Simulation summary

trigonal As1 P1 Se3 (P3), gap: HSE06, wavelength: 589, thickness: 50 | an independent-particle absorption spectrum (r2SCAN, shifted to HSE06's gap) | calculated absorption onset offset E_onset − E_g: 0.10 eV | index of refraction at 589 nm: 5.27 | Δn at 589 nm: 1.261